First-principles data

| formula | case | theory | remark | shortest Mo–C bond length [Å] | maximum Mo–C bond length [Å] | adsorbate–substrate bond distance d(Mo–O) [Å] | shortest bond length Mo-Mo (to the surface) [Å] | longest bond length Mo-Mo (to the surface) [Å] | height relative to the topmost heavy atom of the surface before adsorption [Å] |
|---|---|---|---|---|---|---|---|---|---|
| Mo(110), with half a layer of O in threefold hollows (2×1) | Mo atom (in C6H6Mo; bonded to 6 C, and to O and 3 Mo of the surface) of reacted Mo(C6H6)2 (split into C6H6Mo (on Mo and O) and C6H6 (with no bond to the surface)), coverage 0.89 per nm² | r2SCAN+rVV10 | other products may be lower | 2.29 | 2.36 | 2.10 | 2.53 | 2.98 | 0.9 |